Computed values

Crystal  Space group  Functional  Crystal density [g/cc]  E_compound − E_competing phases [meV per atom]  Cohesive energy Ec [eV atom⁻¹]  DOS at the Fermi level [per eV per atom]
hexagonal W₇Si₃  P6₃/mmc  r²SCAN  14.97  271  6.85  0.65